Calculated properties

A Zn atom (in C2H5Zn; bonded to C, and to O of the surface) of the adsorbed product of the step ZnEt2 → ZnEt* + Et* on bare wurtzite ZnO(10-10) (coverage 0.75 per nm²) was studied in r2SCAN ΔSCF on r2SCAN+rVV10 geometries (remark: its lab check passed, but had no case like this; its calibration, in a metal, may not carry over; the product may have lower forms), where its binding energy E_b of the zinc 2p3/2 level with respect to the vacuum level of the surface without adsorbates (calibrated to one measured line) equals 1027.62 eV.
Within RPBE ΔSCF on r2SCAN+rVV10 geometries, a Zn atom (in C2H5Zn; bonded to C, and to 3 Ru of the surface) of reacted ZnEt2 (split into C2H5Zn (on Ru) and C2H5 (on Ru)) on (2×2)-O/Ru(0001) (0.25 ML, hcp hollow) (adsorbed at a surface density of 0.57 × 10¹⁴ per cm²) (remark: its lab check passed, but had no case like this; its calibration, in a metal, may not carry over; other products may be lower) is found to have a Zn 2p3/2 binding energy (referenced to the Fermi level, calibrated to one measured line) of 1021.15 eV.
A surface Zn atom (bonded to 3 S, and to S of the adsorbate; 2.1 Å below the adsorbate-free surface's top heavy atom) beside reacted EtSH (bonded to the surface, from which H2S came loose) on zinc-blende ZnS(110) with mixed molecular and dissociated H₂S, one per top Zn, one third as SH and H (adsorbed at a surface density of 0.82 × 10¹⁴ per cm²) was studied in HSE06 ΔSCF on r2SCAN+rVV10 geometries (remark: its lab check passed, but had no case like this; the surface is metastable, as it has a lower form; its calibration, in a metal, may not carry over; other products may be lower), where its binding energy E_b of the zinc 2p3/2 level with respect to the vacuum level of the surface without adsorbates (calibrated to one measured line) equals 1026.57 eV.
Within PBEsol ΔSCF on r2SCAN+rVV10 geometries, a Zn atom (bonded to 2 O of the surface) of the adsorbed product of the step O-H* + O-Zn(OH)* → (O)2Zn* + H2O (earlier: ZnMe2 binds at O-H and loses Me as CH4, then H2O replaces the grafted group's Me with OH, releasing CH4) on SiO₂ (amorphous, 4.1 surface OH per nm²) (adsorbed at a surface density of 0.69 × 10¹⁴ per cm²) (remark: its lab check passed, but had no case like this; one small patch, and a learned potential made the glass; the surface is metastable, as it has a lower form; its calibration, in a metal, may not carry over; the product may have lower forms) is found to have a binding energy E_b of the zinc 2p3/2 level with respect to the vacuum level of the surface without adsorbates (calibrated to one measured line) of 1028.91 eV.
A Zn atom (in C2H5Zn; bonded to C, and to 2 N of the surface) of reacted ZnEt2 (split into C2H5Zn (on N) and C2H5 (on Si)) on bare β-Si3N4(10-10) (coverage 0.76 per nm²) was studied in r2SCAN ΔSCF on r2SCAN+rVV10 geometries (remark: its lab check passed, but had no case like this; its calibration, in a metal, may not carry over; other products may be lower), where its binding energy E_b of the zinc 2p3/2 level with respect to the vacuum level of the surface without adsorbates (calibrated to one measured line) equals 1027.14 eV.
A surface Zn atom (bonded to 4 O; 2.6 Å below the adsorbate-free surface's top heavy atom) beside the adsorbed product of the step O-GaEt2* + H2O → O-GaEt(OH)* + C2H6 (earlier: GaEt3 binds at O-H and loses Et as C2H6) on amorphous InGaZnO4 with 6.9 OH per nm² (coverage 0.86 per nm²) was studied in r2SCAN ΔSCF on r2SCAN+rVV10 geometries (remark: its lab check passed, but had no case like this; one small patch, and a learned potential made the glass; the surface is metastable, as it has a lower form; its calibration, in a metal, may not carry over; the product may have lower forms), where its binding energy E_b of the zinc 2p3/2 level with respect to the vacuum level of the surface without adsorbates (calibrated to one measured line) equals 1026.18 eV.